## substrate-free Hf₀.₅Zr₀.₅O₂ film with a thickness of 8 cation layers, cut parallel to the (101) plane of the polar Pca21 crystal, polar axis c, Hf and Zr in alternate planes, at -1.5% biaxial strain, bare, faces named by its polarization as cut
r²SCAN+rVV10 results
remark: not checked against measurements; the film left that phase as it relaxed, and what it became depends on the search
mean nearest-neighbor cation–anion distance in cation layer 1 from the polarization's positive face: 2.072 Å
mean nearest-neighbor cation–anion distance in cation layer 2 from the polarization's positive face: 2.097 Å
mean nearest-neighbor cation–anion distance in cation layer 3 from the polarization's positive face: 2.134 Å
mean nearest-neighbor cation–anion distance in cation layer 4 from the polarization's positive face: 2.117 Å
mean nearest-neighbor cation–anion distance in cation layer 5 from the polarization's positive face: 2.109 Å
mean nearest-neighbor cation–anion distance in cation layer 6 from the polarization's positive face: 2.134 Å

## free-standing (-101) slab of monoclinic (P21/c) ZrO₂ with 8 cation layers, with 1 HF taken up on each face per 35 Å² cell
r²SCAN+rVV10 results
remark: not checked against measurements
avg. bond length (cation layer no. 1 from the surface, top/bottom avg.): 2.091 Å
avg. bond length (cation layer no. 2 from the surface, top/bottom avg.): 2.143 Å
avg. bond length (cation layer no. 3 from the surface, top/bottom avg.): 2.144 Å
avg. bond length (cation layer no. 4 from the surface, top/bottom avg.): 2.143 Å

## free-standing (100) slab of monoclinic (P21/c) HfO₂ with 8 cation layers, bare
r²SCAN+rVV10 results
remark: not checked against measurements
avg. bond length (cation layer no. 1 from the surface, top/bottom avg.): 2.074 Å
avg. bond length (cation layer no. 2 from the surface, top/bottom avg.): 2.121 Å
avg. bond length (cation layer no. 3 from the surface, top/bottom avg.): 2.126 Å
avg. bond length (cation layer no. 4 from the surface, top/bottom avg.): 2.125 Å